Computed values

[HSE06] HgNa2Se4Sn (space group I-4), (100) surface plane, 16.8 Å thick film: average nearest-neighbor distance ⟨dNN⟩ = 2.622 Å, vertical distance between the film's topmost and bottommost nuclei = 16.14 Å, closest atom–atom distance = 2.472 Å
[PBEsol] Al2IrRu3Ti2 (space group P4/mmm): near-Fermi-level density of states (DOS, window half-width ≈ 0.4 eV) = 0.350 states/eV per atom
[AM05] CMo2NRu2 (space group Pm), neutral V_Ru defect (next to 1 C and 2 N), pure-element reservoirs, 36-atom supercell (remark: doubtful: it includes the strain energy of another functional's geometry): energy of formation = 1.58 eV
[HSE06] C2Nb3 (space group R-3c), (0001) surface plane, 12.5 Å thick film: work function φ = 4.71 eV